Computed values

Within RPBE, the Σ11 (113) symmetric tilt grain boundary about the [1$\bar{1}$0] axis in fluorite CoSi$_{2}$, with Ta substituting for Co (1.07 at/nm² of solute) (remark: not checked against measurements) is found to have an E$_{seg}$ (best site, relative to the matching site in bulk CoSi$_{2}$, negative if bound) of -1.42 eV.